Compound  Symmetry  Case  Theory  Volume [Å³ per atom]
Na2InGaSe4  I-4  at 1.5 GPa  PBE0-1/3  27